Calculated properties

Crystal & Space group & System & expt. & Theory & Remark & Electron affinity χ [eV] \\
\hline
orthorhombic tridymite (SiO$_2$) & C222$_1$ & (110) facet, d$_{slab}$ = 13.2 Å & SiO2 (phase not stated): electron affinity = 0.9 eV & HSE06@PBE & - & 4.4 \\
ordered Sn$_{0.25}$Si$_{0.75}$ & P3m1 & (11$\bar{2}$0) facet, 12.2 Å film with H-terminated surfaces & - & r²SCAN & - & 3.5 \\
1T-SnSe$_2$ & P$\bar{3}$m1 & two-dimensional (2D) nanosheet, thickness of 5 layers & SnSe2 (P-3m1): electron affinity = 5.18 eV (n-type) & PBE+D3(BJ) & - & 5.3 \\
ordered GeS$_{0.5}$Se$_{0.5}$ & Pmc2$_1$ & two-dimensional (2D) nanosheet, thickness of 2 layers & - & vdW-DF-cx & doubtful & 3.4 \\
ordered Mg$_{0.2}$Hg$_{0.8}$Te & I$\bar{4}$m2 & (100) facet, d$_{slab}$ = 9.2 Å & - & r2SCAN+rVV10 & - & 4.2 \\
2H-SnS2 & P-3m1 & sheet, 1 layer & SnS2 (P-3m1): electron affinity = 4.16 eV (single crystal, 300 K, slight surface contamination, possible band bending, XPS and IPES) & PBE+D2 & - & 5.2 \\
AlSc$_2$N$_3$ & I4/mmm & (110) facet, d$_{slab}$ = 4.4 Å & - & rev-vdW-DF2 & - & 2.7 \\
TlAlPAs & P3m1 & (11-20) surface, 8.2 Å film & - & WC & - & 4.1 \\